Simulation summary

When dissociative electron attachment to gas-phase AsH$_2$(NiPr$_2$) forming NiPr$_2$⁻ and AsH$_2$ is calculated with CCSD(T)//ωB97X-D3(BJ) (remark: not checked against measurements), the thermochemical threshold energy at 0 K is 1.36 eV.
We ran CCSD(T)//ωB97X-D3(BJ) on the gas-phase dissociative electron attachment e⁻ + SnMe3(NMe2) → SnMe2(NMe2) + CH3⁻ (remark: not checked against measurements) and found that its thermochemical threshold energy at 0 K is 2.79 eV.
When the gas-phase dissociative ionization e⁻ + MnCp(CO)2(N2) → MnCp(CO)2 + N2⁺ + 2 e⁻ is calculated with ωB97M-V//ωB97X-D3(BJ) (remark: the double hybrid and the other functionals disagree; a ground state's spin is unsure), the thermochemical threshold energy at 0 K is 16.74 eV.
When the gas-phase ion-pair formation e⁻ + TeMePh → TePh⁻ + CH3⁺ + e⁻ is calculated with B2GP-PLYP-D3(BJ)//ωB97X-D3(BJ) (remark: not checked against measurements), the thermochemical threshold energy at 0 K is 9.83 eV.